NaCaCdInBr6 (R3, #146) by hybrid DFT (HSE06) → shear modulus (Hill average) 7.61 GPa, Young's modulus (Hill average) 20.55 GPa, elastic constant C11 34.47 GPa, elastic constant C12 20.03 GPa, elastic constant C13 17.60 GPa, elastic constant C33 29.35 GPa
HgZn2SSe2 (P3m1, #156) by PBEsol+D3 → shear modulus (Hill average) 17.08 GPa, Young's modulus (Hill average) 47.21 GPa, elastic constant C11 90.68 GPa, elastic constant C12 52.28 GPa, elastic constant C13 49.00 GPa, elastic constant C33 120.2 GPa
PbGe2Si7 (R3m, #160) by PET-OMat-S (machine-learned potential) → shear modulus (Hill average) 41.71 GPa, Young's modulus (Hill average) 103.8 GPa, elastic constant C11 128.1 GPa, elastic constant C12 36.09 GPa, elastic constant C13 36.29 GPa, elastic constant C33 134.6 GPa
KTe (Pbam, #55) by DFT-PBEsol → shear modulus (Hill average) 10.48 GPa, Young's modulus (Hill average) 26.25 GPa, Poisson's ratio (Hill average) 0.253, longitudinal speed of sound in a polycrystal 2.795 km/s, transverse speed of sound in a polycrystal 1.608 km/s
Ir2SnPb3 (Pn-3m, #224) by DFT-PBEsol → shear modulus (Hill average) 29.39 GPa, Young's modulus (Hill average) 80.76 GPa, highest zone-centre vibration of the computed cell 138.8 cm⁻¹, energy of mixing from IrSn2 and IrPb2 in the Fm-3m structure 20.89 meV/atom, Poisson's ratio (Hill average) 0.374, longitudinal speed of sound in a polycrystal 3.305 km/s
Ca2Pd (I4/mcm) by PET-OMat-S (machine-learned potential) → shear modulus (Hill average) 18.68 GPa, Young's modulus (Hill average) 47.78 GPa, elastic constant C11 67.76 GPa, elastic constant C12 26.29 GPa, elastic constant C13 20.46 GPa, elastic constant C33 56.63 GPa
Sc3In2YN6 (P2/m, #10) by DFT-PBEsol → shear modulus (Hill average) 118.6 GPa, Young's modulus (Hill average) 294.6 GPa, Poisson's ratio (Hill average) 0.242, longitudinal speed of sound in a polycrystal 7.571 km/s, transverse speed of sound in a polycrystal 4.417 km/s
FeGa (Pm-3m) by PET-OMat-S (machine-learned potential) → shear modulus (Hill average) 56.18 GPa, Young's modulus (Hill average) 151.4 GPa, elastic constant C11 199.7 GPa, elastic constant C12 148.5 GPa, elastic constant C44 94.34 GPa, Poisson's ratio (Hill average) 0.348
ordered Sn0.5Ge1.5C (Cm, #8) by SevenNet-0 (machine-learned potential) (remark: doubtful: it relaxed to a cell whose proportions differ from the given one's by over 8%) → shear modulus (Hill average) 12.05 GPa, Young's modulus (Hill average) 32.84 GPa, Poisson's ratio (Hill average) 0.363, longitudinal speed of sound in a polycrystal 3.139 km/s, transverse speed of sound in a polycrystal 1.455 km/s, elastic Debye temperature 187.8 K
In4SeS3 (Cm) by rVV10 → shear modulus (Hill average) 14.20 GPa, Young's modulus (Hill average) 36.79 GPa, Poisson's ratio (Hill average) 0.295
ScCd2 (P6/mmm, #191) by PET-MAD-S 1.6 (machine-learned potential) → shear modulus (Hill average) 34.07 GPa, Young's modulus (Hill average) 87.16 GPa, elastic constant C11 137.1 GPa, elastic constant C12 49.96 GPa, elastic constant C13 35.05 GPa, elastic constant C33 92.65 GPa
Cd2Zn2Se3Te (C2) by MACE-MPA-0 (machine-learned potential) → shear modulus (Hill average) 18.02 GPa, Young's modulus (Hill average) 47.75 GPa, Poisson's ratio (Hill average) 0.324, longitudinal speed of sound in a polycrystal 3.619 km/s, transverse speed of sound in a polycrystal 1.845 km/s, elastic Debye temperature 202.1 K
InAlSe3 (R32, #155) by PET-OMAD-S (machine-learned potential) → shear modulus (Hill average) 26.54 GPa, Young's modulus (Hill average) 70.91 GPa, elastic constant C11 116.7 GPa, elastic constant C12 59.81 GPa, elastic constant C13 46.15 GPa, elastic constant C33 111.1 GPa
In4AsPSb2 (Cm) by SevenNet-l3i5 (machine-learned potential) → shear modulus (Hill average) 18.28 GPa, Young's modulus (Hill average) 48.05 GPa, highest zone-centre vibration of the computed cell 295.0 cm⁻¹, energy of mixing from In2AsSb and In2PSb in the Cm structure -3.157 meV/atom, Poisson's ratio (Hill average) 0.315, Vickers hardness (empirical estimate) 2.760 GPa
Mg2AgPtSb2 (P-4m2, #115) by PET-OMAD-S (machine-learned potential) → shear modulus (Hill average) 27.87 GPa, Young's modulus (Hill average) 74.05 GPa, highest zone-centre vibration of the computed cell 245.7 cm⁻¹, energy of mixing from MgPtSb and MgAgSb in the F-43m structure 0.568 meV/atom, Poisson's ratio (Hill average) 0.328, longitudinal speed of sound in a polycrystal 3.780 km/s
Mg3Zn3S2Se4 (Cm, #8) by PET-MAD-S 1.6 (machine-learned potential) → shear modulus (Hill average) 23.66 GPa, Young's modulus (Hill average) 62.35 GPa, highest zone-centre vibration of the computed cell 359.5 cm⁻¹, Poisson's ratio (Hill average) 0.318, longitudinal speed of sound in a polycrystal 4.794 km/s, transverse speed of sound in a polycrystal 2.477 km/s
Ba2CaB2Se6 (C2/m, #12) by SevenNet-l3i5+D3(BJ) (machine-learned potential) → shear modulus (Hill average) 12.47 GPa, Young's modulus (Hill average) 33.11 GPa, highest zone-centre vibration of the computed cell 727.4 cm⁻¹, Poisson's ratio (Hill average) 0.328, longitudinal speed of sound in a polycrystal 3.284 km/s, transverse speed of sound in a polycrystal 1.661 km/s
AgMnInTe3 (P1, #1) by DFT-PBEsol → shear modulus (Hill average) 12.53 GPa, Young's modulus (Hill average) 34.28 GPa, largest spin moment on one atom 4.130 μB, Poisson's ratio (Hill average) 0.368, longitudinal speed of sound in a polycrystal 3.217 km/s, transverse speed of sound in a polycrystal 1.471 km/s
Mg2ScSn (P4/mmm, #123) by PET-OMAD-S (machine-learned potential) → shear modulus (Hill average) 40.48 GPa, Young's modulus (Hill average) 97.08 GPa, elastic constant C11 98.19 GPa, elastic constant C12 50.11 GPa, elastic constant C13 22.80 GPa, elastic constant C33 99.12 GPa
Hf4GaSi (I422, #97) by MACE-MPA-0 (machine-learned potential) → shear modulus (Hill average) 72.30 GPa, Young's modulus (Hill average) 184.6 GPa, elastic constant C11 218.2 GPa, elastic constant C12 123.6 GPa, elastic constant C13 88.67 GPa, elastic constant C33 207.6 GPa
SrMg2Zn2Ga2 (R-3m) by PET-OMat-S (machine-learned potential) → shear modulus (Hill average) 31.82 GPa, Young's modulus (Hill average) 76.82 GPa, elastic constant C11 104.0 GPa, elastic constant C12 27.11 GPa, elastic constant C13 18.61 GPa, elastic constant C33 67.49 GPa
Cd2HgS2Te (I-4m2, #119) by DFT-PBEsol → shear modulus (Hill average) 15.18 GPa, Young's modulus (Hill average) 41.58 GPa, elastic constant C11 80.84 GPa, elastic constant C12 33.54 GPa, elastic constant C13 46.67 GPa, elastic constant C33 61.67 GPa
ordered Mg0.2Cd0.8S (I-4, #82) by PET-OMAD-S+D3(BJ) (machine-learned potential) → shear modulus (Hill average) 15.57 GPa, Young's modulus (Hill average) 43.18 GPa, elastic constant C11 80.29 GPa, elastic constant C12 52.83 GPa, elastic constant C13 58.17 GPa, elastic constant C33 74.55 GPa
chalcopyrite AgTlSe2 (I-42d, #122) by PET-OMAD-S (machine-learned potential) → shear modulus (Hill average) 14.09 GPa, Young's modulus (Hill average) 38.50 GPa, elastic constant C11 57.75 GPa, elastic constant C12 42.42 GPa, elastic constant C13 42.78 GPa, elastic constant C33 59.08 GPa
Sc6GaN7 (I4/mmm, #139) by PET-OMAD-S (machine-learned potential) → shear modulus (Hill average) 155.9 GPa, Young's modulus (Hill average) 368.1 GPa, elastic constant C11 401.4 GPa, elastic constant C12 64.23 GPa, elastic constant C13 103.4 GPa, elastic constant C33 384.7 GPa
Cu2In2SSe3 (C2, #5) by PET-MAD-S 1.6 (machine-learned potential) → shear modulus (Hill average) 21.86 GPa, Young's modulus (Hill average) 58.51 GPa, Poisson's ratio (Hill average) 0.339, longitudinal speed of sound in a polycrystal 4.042 km/s, transverse speed of sound in a polycrystal 1.996 km/s, elastic Debye temperature 232.3 K
InGaB2N4 (I-42m, #121) by PET-OMAD-S (machine-learned potential) → shear modulus (Hill average) 132.7 GPa, Young's modulus (Hill average) 334.2 GPa, elastic constant C11 346.4 GPa, elastic constant C12 167.5 GPa, elastic constant C13 157.2 GPa, elastic constant C33 436.8 GPa
pyrite-type SnO2 (Pa-3, #205) by DFT (r2SCAN) → shear modulus (Hill average) 117.8 GPa, Young's modulus (Hill average) 301.7 GPa, elastic constant C11 377.2 GPa, elastic constant C12 155.6 GPa, elastic constant C44 122.7 GPa; vs measured: SnO2 (P42/mnm): shear modulus = 101.7 GPa, Young's modulus = 236 GPa (298 K)
Ag2Al2SSe3 (C2) by PET-OMAD-S (machine-learned potential) → shear modulus (Hill average) 17.12 GPa, Young's modulus (Hill average) 46.20 GPa, highest zone-centre vibration of the computed cell 408.7 cm⁻¹, Poisson's ratio (Hill average) 0.349, longitudinal speed of sound in a polycrystal 3.907 km/s, transverse speed of sound in a polycrystal 1.881 km/s
NiAg5 (Cmmm) by PET-OMat-S (machine-learned potential) → shear modulus (Hill average) 27.07 GPa, Young's modulus (Hill average) 74.51 GPa, Poisson's ratio (Hill average) 0.376, longitudinal speed of sound in a polycrystal 3.695 km/s, transverse speed of sound in a polycrystal 1.647 km/s, elastic Debye temperature 216.9 K
Zr2MnCo6Sn3 (Immm, #71) by PET-OMat-S (machine-learned potential) → shear modulus (Hill average) 81.53 GPa, Young's modulus (Hill average) 206.0 GPa, Poisson's ratio (Hill average) 0.263, longitudinal speed of sound in a polycrystal 5.373 km/s, transverse speed of sound in a polycrystal 3.046 km/s, elastic Debye temperature 409.7 K
NiCu2Pt (P4/mmm, #123) by PET-OMAD-S (machine-learned potential) → shear modulus (Hill average) 66.56 GPa, Young's modulus (Hill average) 179.1 GPa, elastic constant C11 242.9 GPa, elastic constant C12 175.9 GPa, elastic constant C13 163.5 GPa, elastic constant C33 243.1 GPa